rhombohedral Zr7C3N4 (R-3m) was studied in r2SCAN meta-GGA, where its E_form equals -1.63 eV/atom.
monoclinic B6As5Sb (Cm) (-2% biaxial strain in the (001) plane) was studied in GFN1-xTB (tight binding), where its hole eff. mass (directional harmonic avg.) equals 0.204 mₑ, its strain energy per atom equals 11.31 meV per atom and its direction-averaged in-plane stress σ_ip (positive for tension) equals -6.893 GPa.
Within Stillinger-Weber (force field), monoclinic HgZn4S4Te (Cm) is found to have a volume of 22.4 Å^3/atom.
Within AM05, tetragonal InFe2Ti2 (P4/mbm) is found to have a DOS near E_F (about ±0.2 eV) of 0.898 states/eV per atom, a spin polarisation near the Fermi level of -18.52 % and a maximum atom-resolved spin moment of 1.484 μB.
tetragonal Ni4Fe3Co (P4/mmm) (+3% shear strain between [100] and [001]) was studied in AM05, where its DOS near E_F (about ±0.2 eV) equals 0.772 states/eV per atom, its spin polarisation near the Fermi level equals -45.81 % and its maximum atom-resolved spin moment equals 2.479 μB.
triclinic PtIrRu4W2 (P1) was studied in DFT (PBEsol), where its E_form equals -0.26 eV/atom.
GdAgOS (P4/nmm) was studied in HSE06 hybrid DFT (remark: without LO-TO splitting), where its highest-frequency Γ mode without LO–TO splitting equals 496 cm^-1.
triclinic C14H4Te12 (P-1) was studied in r2SCAN+rVV10, where its volume equals 20.7 Å^3/atom.
Sr2Cu2MgO2Se2 (I4/mmm) (at 16 GPa) was studied in PET-OMat-S (machine-learned potential), where its volume equals 14.6 Å^3/atom.
Within v2-sregTM, monoclinic RuVHf4N4 (Cm) is found to have a DOS near E_F (about ±0.2 eV) of 0.475 states/eV per atom.
SrCaMgPAs (Cmc21) was studied in GLLB-SC, where its calculated E_g^dir equals 2.779 eV.
Within GW (G₀W₀@HSE06), tetragonal Bi3S3O2 (I4/mmm) (at 3 GPa) is found to have a calculated band gap E_g of 0.82 eV.
Within DFT (PBEsol), In2AlGaS4 (P1) is found to have a 589 nm reflectivity of 32.84 %, a RI at 589 nm of 3.500, an absorption index k at 589 nm of 0.771, a RI at 193 nm of 1.660 and an absorption index k at 193 nm of 1.916.
Within r2SCAN meta-GGA, fcc Al is found to have a polycrystalline P-wave velocity of 7.235 km s⁻¹, a speed of sound (shear waves, polycrystal) of 3.816 km s⁻¹ and a θ_D from the mean sound velocity of 504.8 K. As measured, Al (Fm-3m) has a longitudinal speed of sound of 6.26 km/s (293 K, isotropic solid), a transverse speed of sound of 3040 m/s, or 3.04 km/s (298 K, rolled) and a Debye temperature of 394 K (moderate-temperature value).
monoclinic La2Si2O7 (C2/m) (on the lattice of Gd2Si2O7) was studied in DFT (PBEsol), where its calculated E_g^dir equals 4.880 eV.
Within r2SCAN meta-GGA, tetragonal Al4CuCo3 (P4/mmm) (-1.2% uniaxial strain along [100]) is found to have a calculated band gap E_g of 0.00 eV.